compound & space group & case & functional & result \\
\hline
trigonal AgBa₂ & P3̄m1, #164 & (101̄0) slab, 4.1 Å film & PBEsol & average DOS within approximately ±0.2 eV of the Fermi level 1.993 states/eV per atom \\
monoclinic WCa₂O₅ & C2, #5 & - & r²SCAN & electron effective mass 2.80 m0 \\
monoclinic SiGe₅C₄ & Cm, #8 & - & r²SCAN & average distance between Ge and its 2 nearest neighbours 2.076 angstrom; average distance between Si and its 2 nearest neighbours 1.910 angstrom \\
hexagonal BeNaSb & P6₃/mmc, #194 & Se_Sb center, 1 in 8 & MACE-MPA-0 (machine-learned potential) & energy of substitution -0.76 eV \\
In6GaN2As5 & R3m & neutral As vacancy (site 2 of 5), 42-atom cell & PBEsol & average DOS within approximately ±0.4 eV of the Fermi level 0.162 states/eV per atom \\
tetragonal Al₅Ru₈Ti₃ & I4mm, #107 & neutral V_Ru center (site 1 of 4), 32-atom cell & r²SCAN & average outward relaxation of the first-neighbor shell around the defect 0.001 angstrom; largest displacement of a host atom 0.028 angstrom \\
rhombohedral In₃Se & R3̄m, #166 & (112̄0) slab, 9.8 Å film & LDA & work function Φ 4.22 eV \\
CrTi2ZrN4 & P4/mmm & - & PBEsol+DMFT & largest long-lived d-shell local moment in the paramagnetic state 2.712 μB; largest instantaneous d-shell magnetic moment 3.066 μB \\